Calculated properties

optB88-vdW run on orthorhombic AgAl3 (Pmmn), (010)-oriented surface, 6.0 Å film (remark: doubtful) finished: near-Fermi-level density of states (DOS, window half-width ≈ 0.2 eV) = 0.490 states/eV per atom
r²SCAN run on hexagonal MgSc2B6 (P6/mmm), (10-10)-oriented surface, 14.0 Å film finished: near-Fermi-level density of states (DOS, window half-width ≈ 0.2 eV) = 0.211 states/eV per atom
HSE06 run on tetragonal CrRh8 (I4/mmm), (110)-oriented surface, 11.3 Å film finished: near-Fermi-level density of states (DOS, window half-width ≈ 0.2 eV) = 0.825 states/eV per atom
r²SCAN run on tetragonal CaLaCo4P4 (P4/mmm) finished: near-Fermi-level density of states (DOS, window half-width ≈ 0.2 eV) = 0.497 states/eV per atom, spin polarization near EF = 15.01 %, largest local magnetic moment (spin contribution) = 0.760 μ_B
LDA run on orthorhombic TaMn2B4 (Immm) finished: near-Fermi-level density of states (DOS, window half-width ≈ 0.2 eV) = 0.390 states/eV per atom, spin polarization near EF = -9.69 %, largest local magnetic moment (spin contribution) = 1.756 μ_B
LDA run on tetragonal TiNi2Ga (P4/mmm), (110)-oriented surface, 6.4 Å film (remark: doubtful) finished: near-Fermi-level density of states (DOS, window half-width ≈ 0.2 eV) = 0.894 states/eV per atom
r²SCAN run on TiNb2Mo3 (P4/mmm), (110) surface, 4.5 Å film finished: near-Fermi-level density of states (DOS, window half-width ≈ 0.2 eV) = 1.357 states/eV per atom
HISS run on WIr3Co2, thin (110)-oriented layer, about 8 Å thick (on the ordered crystal's own axes), with Ru for the outermost Co finished: near-Fermi-level density of states (DOS, window half-width ≈ 0.2 eV) = 0.490 states/eV per atom, spin polarization near EF = -3.42 %, largest local magnetic moment (spin contribution) = 2.222 μ_B
HSE06 run on MgTi2C (R-3m), (11-20) surface, 7.7 Å film finished: near-Fermi-level density of states (DOS, window half-width ≈ 0.2 eV) = 0.653 states/eV per atom
HSE06 run on Mg3Sc3Pd2Au, thin (10-10)-oriented layer, about 12 Å thick (on the ordered crystal's own axes), with In for the outermost Mg finished: near-Fermi-level density of states (DOS, window half-width ≈ 0.2 eV) = 0.586 states/eV per atom
GGA-PBEsol run on monoclinic Ti6CN2O3 (C2/m), (100)-oriented surface, 19.1 Å film finished: near-Fermi-level density of states (DOS, window half-width ≈ 0.2 eV) = 0.452 states/eV per atom
LDA run on rhombohedral Ir2Pd3 (R-3m) finished: near-Fermi-level density of states (DOS, window half-width ≈ 0.2 eV) = 1.306 states/eV per atom
HSE06 run on tetragonal scandium nickel borocarbide (ScNi2B2C) (I4/mmm), (100)-oriented surface, 10.0 Å film finished: near-Fermi-level density of states (DOS, window half-width ≈ 0.2 eV) = 0.362 states/eV per atom
r²SCAN run on Hf4AlC2Te (P-6m2) finished: near-Fermi-level density of states (DOS, window half-width ≈ 0.2 eV) = 0.187 states/eV per atom
GGA-PBEsol run on cubic Mn3Rh (Pm-3m) finished: near-Fermi-level density of states (DOS, window half-width ≈ 0.2 eV) = 1.460 states/eV per atom, avg. Fermi velocity vF = 3.126 10⁵ m/s
r2SCAN+SOC run on Cd4SnS5 (I4/mmm) finished: near-Fermi-level density of states (DOS, window half-width ≈ 0.2 eV) = 0.084 states/eV per atom
HSE06 run on tetragonal BaPt2Zn4 (P4_2/mnm), (100)-oriented surface, 3.9 Å film finished: near-Fermi-level density of states (DOS, window half-width ≈ 0.2 eV) = 0.179 states/eV per atom
HSE06 run on orthorhombic In3Te (Pnma), (001)-oriented surface, 16.1 Å film (remark: doubtful) finished: near-Fermi-level density of states (DOS, window half-width ≈ 0.2 eV) = 0.301 states/eV per atom
v2-sregTM run on InBiO2, (10-10) film, about 9 Å thick (on the ordered crystal's own axes) finished: near-Fermi-level density of states (DOS, window half-width ≈ 0.2 eV) = 0.184 states/eV per atom
r²SCAN run on Ba2As (Fm-3m) finished: near-Fermi-level density of states (DOS, window half-width ≈ 0.2 eV) = 0.615 states/eV per atom, avg. Fermi velocity vF = 4.097 10⁵ m/s
TASK run on tetragonal FrAlGe (P4/nmm), (100)-oriented surface, 10.8 Å film (remark: doubtful: the average over energy may be far from the value at the Fermi level itself, and can even change the other way) finished: near-Fermi-level density of states (DOS, window half-width ≈ 0.2 eV) = 0.100 states/eV per atom
GGA-PBEsol run on tetragonal RhNi (I4_1/amd), (100)-oriented surface, 9.0 Å film finished: near-Fermi-level density of states (DOS, window half-width ≈ 0.2 eV) = 1.897 states/eV per atom
GGA-PBEsol run on orthorhombic Ti2Sn (Pnma), (001)-oriented surface, 4.3 Å film finished: near-Fermi-level density of states (DOS, window half-width ≈ 0.2 eV) = 1.383 states/eV per atom
LDA run on Y2ZnIn, thin (110)-oriented layer, about 10 Å thick finished: near-Fermi-level density of states (DOS, window half-width ≈ 0.2 eV) = 0.979 states/eV per atom